DFT results

[r2SCAN+rVV10] C7H5Cl2NO (Cc): stiffness matrix element C46 = 4.1 GPa
[r²SCAN] BaNbF6 (#2): stiffness matrix element C44 = 31.3 GPa, stiffness matrix element C55 = 35.2 GPa, stiffness matrix element C66 = 28.2 GPa, stiffness matrix element C14 = -3.5 GPa, stiffness matrix element C15 = -1.3 GPa, stiffness matrix element C16 = 3.9 GPa
[r²SCAN] IrAlSi (#31): stiffness matrix element C11 = 278 GPa, stiffness matrix element C12 = 157 GPa, stiffness matrix element C13 = 139 GPa, stiffness matrix element C22 = 298 GPa, stiffness matrix element C23 = 132 GPa, stiffness matrix element C33 = 390 GPa
[r²SCAN] LaRhCu4 (#65): stiffness matrix element C44 = 56.2 GPa, stiffness matrix element C55 = 40.9 GPa, stiffness matrix element C66 = 58.4 GPa
[r²SCAN] Mo2RhPt6 (#12): stiffness matrix element C11 = 441 GPa, stiffness matrix element C12 = 232 GPa, stiffness matrix element C13 = 193 GPa, stiffness matrix element C22 = 416 GPa, stiffness matrix element C23 = 215 GPa, stiffness matrix element C33 = 435 GPa
[r2SCAN+rVV10] AgAl5Te8 (#5): stiffness matrix element C46 = 0.0 GPa
[r2SCAN+rVV10] C14H11NO (#4): stiffness matrix element C44 = 2.6 GPa, stiffness matrix element C55 = 3.4 GPa, stiffness matrix element C66 = 2.6 GPa, stiffness matrix element C15 = 0.5 GPa, stiffness matrix element C25 = 2.9 GPa, stiffness matrix element C35 = -0.3 GPa
[r²SCAN] U4RhGa12 (#229): stiffness matrix element C11 = 186 GPa, stiffness matrix element C12 = 55.6 GPa, stiffness matrix element C44 = 79.1 GPa
[r2SCAN+rVV10] SrYCuTe2Se (Cmcm): stiffness matrix element C44 = 24.0 GPa, stiffness matrix element C55 = 26.9 GPa, stiffness matrix element C66 = 40.5 GPa
[r²SCAN] LaY2S4 (Cmcm): stiffness matrix element C44 = 31.3 GPa, stiffness matrix element C55 = 38.9 GPa, stiffness matrix element C66 = 57.2 GPa
[r²SCAN] MnNi2AuN (#123): stiffness matrix element C11 = 326 GPa, stiffness matrix element C12 = 155 GPa, stiffness matrix element C13 = 114 GPa, stiffness matrix element C33 = 338 GPa, stiffness matrix element C44 = 66.4 GPa, stiffness matrix element C66 = 69.5 GPa
[r²SCAN] Ca4Pt2Zn3 (#12): stiffness matrix element C44 = 27.9 GPa, stiffness matrix element C55 = 21.0 GPa, stiffness matrix element C66 = 31.0 GPa, stiffness matrix element C15 = -4.8 GPa, stiffness matrix element C25 = -4.6 GPa, stiffness matrix element C35 = 7.4 GPa
[r²SCAN] La6Ag5In (#65): stiffness matrix element C44 = 22.0 GPa, stiffness matrix element C55 = 25.1 GPa, stiffness matrix element C66 = 10.2 GPa
[r²SCAN] olivine-type lithium zinc bromide: stiffness matrix element C44 = 9.9 GPa, stiffness matrix element C55 = 9.1 GPa, stiffness matrix element C66 = 9.9 GPa
[r2SCAN+rVV10] LaY3As4 (#65): stiffness matrix element C44 = 40.6 GPa, stiffness matrix element C55 = 80.6 GPa, stiffness matrix element C66 = 41.0 GPa
[r2SCAN+rVV10] La6As2P3Te (C2/m): stiffness matrix element C46 = -9.8 GPa